r2SCAN meta-GGA run on O vacancy with 2 H atoms added near the interface between orthorhombic Hf0.5Zr0.5O2(100) and amorphous SiO2, offset 1.8 Å from interface no. 1 toward the interior of the orthorhombic Hf0.5Zr0.5O2 (remark: one site in one model; a metastable level in HSE06; the same calculation in HSE06 missed its lab check) finished: (+1/0) charge transition level above the VBM of orthorhombic Hf0.5Zr0.5O2 = 1.00 eV